DFT results

DFT-r2SCAN gives Ta4Nb7Mo (#139) a D_calc of 11.43 g/cc, a mean nearest-neighbour distance of 2.834 Å, a unit-cell parameter a of 4.652 Å, a cell parameter along the c axis of 19.74 Å, a Mo–neighbour distance averaged over the 8 closest atoms of 2.818 Å and a Nb–neighbour distance averaged over the 8 closest atoms of 2.845 Å. DFT-r2SCAN predicts that MgIn2P2 (#194) has a D_calc of 4.595 g/cc, a mean nearest-neighbour distance of 2.637 Å, a unit-cell parameter a of 3.937 Å, a cell parameter along the c axis of 17.00 Å and a mean distance between the magnesium site and the 6 closest atoms of 2.767 Å. DFT-PBEsol gives NaKO (#160) a D_calc of 2.288 g/cc, a mean nearest-neighbour distance of 2.453 Å, a unit-cell parameter a of 3.959 Å and a mean distance between the sodium site and the 3 closest atoms of 2.344 Å. DFT-r2SCAN predicts that TlO (#139) has a D_calc of 9.018 g/cc, a mean nearest-neighbour distance of 2.295 Å, a unit-cell parameter a of 4.064 Å, a cell parameter along the c axis of 9.830 Å and a mean distance between the thallium site and the 4 closest atoms of 2.295 Å.